Calculated properties

CdZn4SSe4 (I-4m2) / PBEsol (remark: without LO-TO splitting) / highest zone-center phonon: 292 cm⁻¹
CdMn2Br6, sheet / HSE06 / electron affinity: 3.1 eV
Zr3TaN2 (Cmcm) / PBEsol / formation energy: -1.3 eV per atom
BiAsSe3, neutral Se vacancy (next to 3 Bi) in a sheet, 45-atom cell / LDA (remark: doubtful) / ionization energy: 5.6 eV
Ta3W (P4/mmm), Ti substituting for W, 1 in 8 / r2SCAN / lattice constant a: 4.620 Å / lattice constant c: 3.269 Å / mean distance from the doped site to its 8 nearest neighbours: 2.864 Å / change in volume per atom: 0.322 %
V2MoPd(110) (P4/mmm), 6.5 Å thick film / PBEsol / density of states within about 0.2 eV of the Fermi level: 1.014 states/eV per atom
SrCaSb (I4/mmm) / r2SCAN+D3(BJ)+SOC / hole mass (harmonic mean over directions): 1.492 m_e
Nb2Al3 (C2/m), (001) surface, 14.3 Å film / r2SCAN / work function: 3.3 eV
Zr6NbRh5 (C2/m), Mn substituting for Zr (Mn_Zr) (next to 2 Nb and 6 Rh), 1 of 12 replaced / optB88-vdW / density of states within about 0.4 eV of the Fermi level: 0.781 states/eV per atom / spin polarisation near the Fermi level: 3.03 % / net spin moment of the cell: 4.091 μB / largest spin moment on one atom: 3.555 μB
hexagonal TiB2 / mBEEF / density of states within about 0.4 eV of the Fermi level: 0.141 states/eV per atom
Fe2Co2PtNi(11-20) (P-3m1), 8.1 Å thick film / r2SCAN+rVV10 / density of states within about 0.2 eV of the Fermi level: 0.556 states/eV per atom / spin polarisation near the Fermi level: -55.32 % / largest spin moment on one atom: 3.245 μB
Sc3GeN (P4/mbm), (100) surface, 6.1 Å film / PET-MAD-S 1.6 (machine-learned potential) / surface energy: 1.4 J/m²
TaNb3As2P2 (C2) / PBEsol / formation energy: -0.9 eV per atom
Sr2PdCuAs4, thin film exposing the (110) face, thickness: approx. 8 Å, indexing: ordered cell, substitution: Pt for outermost Pd / HSE06 / work function: 3.9 eV
Hf3FeRh2 (P4/mmm), (110) surface, 8.8 Å film / r2SCAN (remark: doubtful) / surface energy: 1.9 J/m²
NbAu2 (P6/mmm), Mn substituting for Nb (Mn_Nb), 1 of 9 replaced / HSE06 / density of states within about 0.4 eV of the Fermi level: 0.295 states/eV per atom / spin polarisation near the Fermi level: 7.44 % / largest spin moment on one atom: 4.541 μB
Y4AsP2 (P21/m), neutral P vacancy (V_P), 28-atom host supercell / HSE06 / density of states within about 0.4 eV of the Fermi level: 0.518 states/eV per atom
Sc4Ga2CN (P-3m1), neutral Ga-on-Sc antisite defect (Ga_Sc) (next to 3 C), 32-atom host supercell / SG4 / density of states within about 0.4 eV of the Fermi level: 0.533 states/eV per atom
Ti3CoSi2 (Pnnm) / r2SCAN / density of states within about 0.4 eV of the Fermi level: 0.721 states/eV per atom
LaPtPdIn(11-20) (R3m), 9.2 Å thick film / rev-vdW-DF2 (remark: doubtful: it includes the strain energy of another functional's geometry) / surface energy: 1.2 J/m²
ZrSnS4 (P1), Ga substituting for Sn (Ga_Sn) (site 1 of 2), 1 of 4 replaced / rVV10 / substitution energy: 0.5 eV
Ga2Al5P4As3 (P1), neutral H at an interstitial site (H_i), relative to the pure elements, supercell of 28 atoms / HSE06 (remark: doubtful: it includes the strain energy of another functional's geometry) / formation energy: 2.2 eV
KIrF6(11-20) (R-3m), 11.4 Å thick film / HISS / electron affinity: 7.0 eV
DyPdBi (F-43m), Pb substituting for Bi (Pb_Bi), 1 of 8 replaced / PBEsol / substitution energy: 0.3 eV